Calculated properties

Q: What does DD-PBE0 on HSE06 geometries give for an Al_Hf-N_O pair in monoclinic hafnium oxide (charge +3, spin 1/2, on the O site with 3 Hf at a mean 2.08 Å, about C1 symmetry, nucleus: O with 1 N at 1.35 Å and 2 Hf at 2.16 to 2.29 Å, 1.35 Å from the atom with the most spin)?
A: The isotropic hyperfine interaction with the oxygen-17 nucleus is -10.5 MHz, the A_dip(¹⁷O) (A∥ = A_iso + 2A_dip) is -20.6 MHz, the ¹⁷O quadrupolar coupling constant C_Q is -12.7 MHz and the spin-up minus spin-down electron count in the atom's Voronoi cell is 0.109 electrons.

Task: estimate the HSE06 result for a C_O-C_Si pair in α-quartz silica (space group P3221, trigonal) (charge +1, spin 1/2, about C1 symmetry, nucleus: O with 1 C at 1.28 Å and 1 Si at 1.70 Å, 2.31 Å from the atom with the most spin).
Answer: isotropic hyperfine interaction with the oxygen-17 nucleus -24.0 MHz, A_dip(¹⁷O) (A∥ = A_iso + 2A_dip) -9.29 MHz, ¹⁷O quadrupolar coupling constant C_Q -8.53 MHz, electric field gradient asymmetry parameter 0.68, spin-up minus spin-down electron count in the atom's Voronoi cell 0.052 electrons and PAW-sphere s spin population of the atom 0.003 electrons

Q: What does DD-PBE0 on HSE06 geometries give for a F_O-H_i pair in sapphire (alumina) (charge +1, spin 1/2, about C1 symmetry, nucleus: O with 4 Al at 1.86 to 1.99 Å and 1 H at 1.99 Å, 1.99 Å from the atom with the most spin) (remark: this charge is never the stable one)?
A: The isotropic hyperfine interaction with the oxygen-17 nucleus is -53.9 MHz, the A_dip(¹⁷O) (A∥ = A_iso + 2A_dip) is -12.7 MHz, the ¹⁷O quadrupolar coupling constant C_Q is 2.38 MHz and the spin-up minus spin-down electron count in the atom's Voronoi cell is 0.069 electrons.

Q: What does HSE06 give for the point defect Co_In in bixbyite indium oxide (space group Ia-3, cubic) (charge +1, spin 1/2, on the In site with 6 O at a mean 2.18 Å, about S6 symmetry, nucleus: O with 1 Co at 1.94 Å and 3 In at 2.22 to 2.27 Å, 1.94 Å from the atom with the most spin, mean of 6 alike)?
A: The isotropic hyperfine interaction with the oxygen-17 nucleus is -1.96 MHz, the A_dip(¹⁷O) (A∥ = A_iso + 2A_dip) is 10.9 MHz, the ¹⁷O quadrupolar coupling constant C_Q is -5.81 MHz, the electric field gradient asymmetry parameter is 0.31, the spin-up minus spin-down electron count in the atom's Voronoi cell is -0.055 electrons and the p contribution to the site's PAW-sphere spin magnetisation is -0.050 electrons.

Task: estimate the r2SCAN on HSE06 geometries result for a v_In-H_i pair in IGZO (InGaZnO4) (space group P2/m, monoclinic) (Ga and Zn ordered in rows, charge -1, spin 1/2, on the In site with 6 O at a mean 2.19 Å, about Cs symmetry, nucleus: O with 1 Zn at 2.02 Å and 2 In at 2.22 to 2.23 Å, with the most spin) (remark: in a test radical the isotropic part was over 25% off the all-electron value).
Answer: isotropic hyperfine interaction with the oxygen-17 nucleus -92.6 MHz and A_dip(¹⁷O) (A∥ = A_iso + 2A_dip) -116 MHz